DFT results

Compound	Space group	System	Method	Remark	Result
rhombohedral Mn3Ga4 (0001) surface	R-3m	13.0 Å film	r2SCAN meta-GGA	-	work function φ 4.6 eV
tetragonal HgZn4Te5 (100) surface	I-4m2	8.7 Å film	DFT (PBEsol)	-	calculated smallest direct gap 1.293 eV
monoclinic Rb2AuCuTe2 (100) surface	C2/m	8.0 Å film	DFT (PBEsol)	-	ionization potential 3.5 eV
rhombohedral TiMo4	R-3m	-	DFT-LDA	doubtful: it includes the strain energy of another functional's geometry	heat of formation -0.1 eV per atom
monoclinic InHBr (001) surface	C2/m	4.5 Å film	HSE03	-	calculated energy band gap 3.5 eV
tetragonal Sc4Mn4PbSi3	I4mm	-	MACE-MPA-0 (machine-learned potential)	-	bulk modulus B 85 GPa
orthorhombic Cd2SeTe (100) surface	Pmn21	4.5 Å film	r2SCAN meta-GGA	-	average nearest-neighbor distance ⟨d_NN⟩ 2.636 Å; slab thickness d between the centres of the outermost atoms 2.980 Å; minimum distance between any two atoms 2.583 Å
tetragonal PdAl4Si (110) surface	I41/amd	10.5 Å film	HSE06 hybrid DFT	doubtful: it includes the strain energy of another functional's geometry	surface formation energy 1.1 J/m²
tetragonal IrCoGa2 (110) surface	P4/mmm	6.3 Å film	HISS	-	D(E) averaged from about 0.2 eV below to about 0.2 eV above E_F 0.251 states/eV per atom; near-E_F spin polarization -2.75 %; maximum site-projected spin moment 1.852 Bohr magnetons
tetragonal MgAuSb	I-4m2	Sn_Sb, under -2% of biaxial strain in the (001) plane, 12.5% Sn	vdW-DF	doubtful: it relaxed to a cell whose proportions differ from the given one's by over 8%	D(E) averaged from about 0.4 eV below to about 0.4 eV above E_F 0.182 states/eV per atom
monoclinic Tl4SSe (010) surface	C2/m	4.4 Å film	DFT (PBEsol)	-	CBM depth below vacuum 3.5 eV
RbHS	R3m	neutral Rb vacancy, 36-atom cell	r2SCAN meta-GGA	doubtful	total spin moment per cell 0.457 Bohr magnetons; maximum site-projected spin moment 0.045 Bohr magnetons
wurtzite-kesterite Ag2ZnSiS4	-	Cd_Ag (site 1 of 2), 1 in 8	r2SCAN meta-GGA	-	unit cell dimension a 6.427 Å; cell length b 6.489 Å; lattice parameter c 10.29 Å; mean dopant-site bond length (CN = 4) 2.706 Å; relative change in mean atomic volume 1.152 %
monoclinic AuSn3Sb (010) surface	P21/c	4.5 Å film	r2SCAN meta-GGA	-	average nearest-neighbor distance ⟨d_NN⟩ 2.807 Å; slab thickness d between the centres of the outermost atoms 3.079 Å; minimum distance between any two atoms 2.719 Å
orthorhombic Rh6Zn5B (001) surface	Immm	6.1 Å film	vdW-DF2	-	D(E) averaged from about 0.2 eV below to about 0.2 eV above E_F 0.904 states/eV per atom
orthorhombic URuB4	Cmmm	-	BEEF-vdW	-	D(E) averaged from about 0.4 eV below to about 0.4 eV above E_F 0.987 states/eV per atom